HSE run on an O vacancy near the interface of SiO2 on Si(001) under 1.5% biaxial tension, 2.7 Å into the amorphous SiO2 from interface 1, at a site bonded to 2 Si (remark: one site in one model; shallow levels aren't counted) finished: charge state stable for all Fermi levels in the Si band gap = 0.00 e
r²SCAN run on Si₄O₅N₂ on (001)-oriented Si, Si dangling bond (backed by three Si, a model of the Pb1 centre) with added SH near the interface, z = 1.1 Å into Si, with z = 0 at interface 2 (remark: one site in one model; shallow levels aren't counted; a lower structure may be missing) finished: charge state stable for all Fermi levels in the Si band gap = 0.00 e